ZnSrOS in P6$_3$mc, No. 186, (10$\bar{1}$0) surface plane / r²SCAN / ionization potential: 5.24 eV
TaAgCa$_2$O$_6$ in P2$_1$/m, No. 11 / the study of doping limits (r²SCAN, against HSE06's band edges) / n-type doping limit below the conduction-band bottom: -0.77 eV / p-type doping limit above the valence-band top: 1.34 eV / lower doping limit: -0.77 eV
MnGa2 in P4/mmm, (001) surface / the study of adsorption in BEEF-vdW (on RPBE's structures) / spread of the adsorption energy of O over BEEF-vdW's ensemble: 0.14 eV / spread of the adsorption energy of N over BEEF-vdW's ensemble: 0.25 eV / spread of the adsorption energy of N less that of O over BEEF-vdW's ensemble: 0.20 eV
Ta5GeSi2 in I4/mcm, (110) surface / r²SCAN / surface energy: 2.67 J/m²
Bi₂MgTiO₆ in P2₁/c / HSE06 / theoretical band gap: 3.38 eV
Ba$_2$OTe in P4/nmm, No. 129 / r²SCAN+rVV10 / depth of the self-trapped hole's level: 0.75 eV / hole self-trapping energy: 0.08 eV
GaIrMgLi in F$\bar{4}$3m, No. 216 / r²SCAN / shear modulus: 49 GPa / Young's modulus: 128 GPa
fergusonite NbLuO$_4$ in C2/c, No. 15 / DD-r²SCANH with spin-orbit coupling / theoretical band gap: 6.01 eV
ordered Sr$_{0.5}$Ca$_{0.5}$N in C2/m, No. 12 / r²SCAN / shear modulus: 33 GPa / Young's modulus: 83 GPa
YSeCl in Pmmn / PBEsol, at the ground state's structure / estimated depth of Ce³⁺'s 5d level below the conduction band: 0.45 eV
YCrB$_2$O$_6$ in R$\bar{3}$, No. 148 / r²SCAN+U+rVV10 / formation energy: -2.99 eV per atom
Y2MgGe2 in P4/mbm, (310) surface / r²SCAN / surface energy: 1.28 J/m²
Cu$_2$Mg$_5$Ba in Immm, No. 71 / r²SCAN / shear modulus: 16 GPa / Young's modulus: 43 GPa
β-FeMoO₄ / r²SCAN+U / theoretical least direct gap: 1.80 eV / theoretical band gap with spin-orbit coupling: 1.79 eV
IrAsSe in P2$_1$3, No. 198 / r²SCAN / volume: 17.8 Å³ per atom
tau-ZrH$_2$P$_2$O$_8$ / r²SCAN / density: 2.71 g/cm³ / energy above competing phases: 2 meV/atom / cohesive energy: 5.51 eV/atom [measured: ZrH2P2O8 (γ): density 2.79 g/cm³]